First-principles data

- FeCoNi in #62: r²SCAN theoretical band gap 0.00 eV
- SrAgTeF in P4/nmm: HSE06 theoretical band gap 2.19 eV
- Al2MnWO8 in Cmmm, (010) surface, 9.7 Å film: r²SCAN largest spin moment on one atom 2.647 μB
- KNa7O4 in Imm2: SevenNet-0+D3(BJ) (machine-learned potential) highest zone-centre vibration of the computed cell 389.1 cm⁻¹, energy of mixing from K2O and Na2O in the P42/mnm structure 15.27 meV/atom